Calculated properties

r2SCAN with spin–orbit coupling run on MnPt5Sn (P4/mmm, #123) finished: magnetic anisotropy constant = 2.44 MJ/m³, magnetic anisotropy energy = 1.8 meV per magnetic atom, magnetic anisotropy field = 14 T, magnetic hardness parameter = 4.04, bound on the energy product = 37 kJ/m³
r2SCAN run on osmium disilicide (OsSi2) (Cmce, #64), 189Os Mössbauer spectroscopy finished: mean isomer shift against a source of ¹⁸⁹Ir = -0.12 mm/s
r2SCAN run on ZnGa2SeS3 (P1) finished: rms displacement along one axis at 298 K (Zn) = 0.107 Å, rms displacement along one axis at 298 K (Ga) = 0.095 Å, rms displacement along one axis at 298 K (Se) = 0.094 Å, rms displacement along one axis at 298 K (S) = 0.096 Å
r2SCAN with spin–orbit coupling run on C8H7CuO2S (Pc, #7) finished: undoped Seebeck coefficient (best conducting, 600 K) = 841 μV/K, undoped Seebeck coefficient (best conducting, 900 K) = 666 μV/K, undoped Seebeck coefficient (second, 600 K) = -467 μV/K, undoped Seebeck coefficient (second, 900 K) = -152 μV/K
r2SCAN run on Zr2Ir3Al (P63/mmc, #194), 193Ir Mössbauer spectroscopy finished: quadrupole splitting (Ir) = -3.83 mm/s, field gradient Vzz (Ir) = -23.7 ×10²¹ V/m², field gradient's asymmetry (Ir) = 0.56
r2SCAN with spin–orbit coupling run on scheelite gadolinium vanadate finished: orbital moments (spins along c, Gd) = 0.014 μB, orbital moments (spins along a, Gd) = 0.013 μB
r2SCAN with spin–orbit coupling run on Zr3FeRh2 (P4/mmm, #123) finished: orbital moments (spins along a, Fe) = 0.033 μB
r2SCAN run on NbRhAuZn (P4mm, #99), 197Au Mössbauer spectroscopy finished: quadrupole splitting (Au) = -0.98 mm/s, field gradient Vzz (Au) = -9.26 ×10²¹ V/m², field gradient's asymmetry (Au) = 0.00
HSE06 run on GeNb2Te4 (P21/c, #14), antimony-for-tellurium substitution (SbTe), Wyck. 4e, frac. coords [0.06, 0.01, 0.38] finished: transition level above valence band (0/-1) = 0.03 eV, transition level below conduction band (0/-1) = 0.21 eV
r2SCAN run on ScPtCu2 (I4/mmm, #139) finished: field gradient Vzz (Pt) = -32.9 ×10²¹ V/m², field gradient's asymmetry (Pt) = 0.00
r2SCAN+U run on MoOF2 (I4/m, #87) finished: computed least direct gap = 1.57 eV
r2SCAN+rVV10 with HSE06 band edges run on F-43m InP(100) on Fm-3m PbS(100) (remark: this method missed its lab check) finished: conduction offset (film less substrate) = 0.83 eV
r2SCAN run on O-La-Hf glass (18.2 at.% La and 18.2 at.% Hf, balance O), interstitial chlorine atom (Cl_i), mean value for the sites sampled (remark: the same calculation in HSE06 failed its lab check; a learned potential made the glass) finished: transition level above valence band (0/-1) = 0.25 eV
r2SCAN+rVV10 run on thallium tetrachloroaurate (TlAuCl4) (C2/c, #15) finished: field gradient Vzz (Au) = 3.47 ×10²¹ V/m², field gradient's asymmetry (Au) = 0.60, quadrupole coupling size (Au) = 45.9 MHz, highest NQR line (Au) = 24.3 MHz
HSE06 run on MnGa2SbO8 (Cmmm, #65) finished: sizes of the largest moments within atomic spheres (Mn) = 2.71 μB, sizes of the largest moments within atomic spheres (O) = 0.71 μB
r2SCAN run on La3Ir2Ga9 (Immm, #71), 193Ir Mössbauer spectroscopy finished: quadrupole splitting (Ir) = -1.49 mm/s, field gradient Vzz (Ir) = -9.46 ×10²¹ V/m², field gradient's asymmetry (Ir) = 0.38
r2SCAN run on Ca2PtGeSi2 (Fmmm, #69) finished: field gradient's asymmetry (Si) = 0.05
r2SCAN+rVV10 run on AgCuPSe4 (I-4, #82) finished: rms displacement along one axis at 0 K (Ag) = 0.055 Å, rms displacement along one axis at 0 K (Cu) = 0.053 Å, rms displacement along one axis at 0 K (P) = 0.050 Å, rms displacement along one axis at 0 K (Se) = 0.050 Å
r2SCAN run on TiMnSi (P-62m, #189) finished: Curie Weiss temperature = 458 K
HSE06 with spin–orbit coupling run on InAsTe3 (P21/m, #11), hole carriers finished: Seebeck coefficient at 600 K (doping 1e+19 per cm³) = 0 μV/K
r2SCAN+rVV10 run on NaBaH (P4/nmm, #129) finished: states at Fermi level = 0.24 per eV per atom, unenhanced Sommerfeld coefficient = 1.71 mJ/(mol K²)
r2SCAN+rVV10 with HSE06 band edges run on Sn(100) in contact with Si3N4(10−10) (α-silicon nitride type) finished: electron barrier = 3.95 eV
r2SCAN run on SrAu4Ge2 (C2/m, #12) finished: field gradient Vzz (Au) = -22.1 ×10²¹ V/m², field gradient's asymmetry (Au) = 0.20
r2SCAN run on gold(I) fluoride (AuF) (I41/amd, #141), 197Au Mössbauer spectroscopy finished: quadrupole splitting (Au) = -1.08 mm/s, field gradient Vzz (Au) = -9.19 ×10²¹ V/m², field gradient's asymmetry (Au) = 0.84